Compound, Symmetry, Case, Theory, Remark, Density of states within about 0.4 eV of the Fermi level [states/eV per atom]
TaNbC, P3m1, -, PBEsol, -, 0.373
CuCo2S4, I41/amd, "Bi_Cu, 1 in 4", PBE, -, 0.376
TiCo2Be, Fm-3m, "W_Ti, 25% W", WC, doubtful, 0.527
C49 ZrSi2, -, "V_Zr^0, 54-atom cell", LDA, -, 0.224
La2CuO4, Cmce, "neutral Cu vacancy, 28-atom cell", AM05, doubtful, 0.181
Ag3In, P-6m2, -, LAK, doubtful, 0.314
TaWMo2S8, Pmm2, "Ta_Mo^0 (site 1 of 2), 24-atom cell", PBE+D3(BJ), doubtful, 0.339
ordered SnS1.5Te0.5, P3m1, "V_Sn^0 (next to 6 S), 24-atom cell", LDA, "doubtful: the cell, or its vacuum, may be too small for this result", 0.305